Calculations on Sc2AuAg3 [P4mm] with AM05 (remark: doubtful: it includes the strain energy of another functional's geometry) yield an E_form of -0.45 eV/atom.

Calculations on Zn₃Ge₃P₃Sb₂As [Cm, #8] with HSE06 yield an E_form of -0.16 eV/atom.

Calculations on Sr3Al2As4 [C2/c] with LDA (remark: doubtful: it includes the strain energy of another functional's geometry) yield an E_form of -0.99 eV/atom.

Calculations on Pt₃Pd₃GeSi₂ [P-62m, #189] with HSE06 yield an E_form of -0.81 eV/atom.

Calculations on ordered YIn₀.₅Al₀.₅ [Amm2, #38] with HSE06 (remark: doubtful: it includes the strain energy of another functional's geometry) yield an E_form of -0.55 eV/atom.

Calculations on Y₃NiIn₂Al₃ [P-62m, #189] with HSE06 (remark: doubtful: it includes the strain energy of another functional's geometry) yield an E_form of -0.63 eV/atom.

With r2SCAN, we obtain for Ba₂LaTaO₆ [C2/m, #12] an E_form of -3.43 eV/atom.

With SCAN, we obtain for ordered Si₀.₇₅Ge₀.₂₅SSe [Imm2, #44] (remark: doubtful: it includes the strain energy of another functional's geometry) an E_form of -0.54 eV/atom.

With LDA, we obtain for NbVInC [P-3m1, #164] (remark: doubtful: it includes the strain energy of another functional's geometry) an E_form of -0.46 eV/atom.

With vdW-DF2, we obtain for NiGa₂O₄ [P-3m1, #164] (remark: doubtful: it includes the strain energy of another functional's geometry) an E_form of -1.60 eV/atom.

Calculations on Na₂SrSbF [P4/mmm, #123] with LDA yield an E_form of -1.68 eV/atom.

With r2SCAN, we obtain for InGaAlAs₃ [Pmm2, #25] an E_form of -0.48 eV/atom.

With rVV10, we obtain for V2SSeTe2 [R3m] an E_form of -0.52 eV/atom.

With optB86b-vdW, we obtain for Hf₂TiSe₃S₃ [P1, #1] (remark: doubtful: it includes the strain energy of another functional's geometry) an E_form of -1.46 eV/atom.

With HSE06, we obtain for Li₃RhO₄ [Cmmm, #65] (remark: not the ground state) an E_form of -1.46 eV/atom.

Calculations on MoB3 [R-3m] with r²SCAN+SOC yield an E_form of -0.33 eV/atom.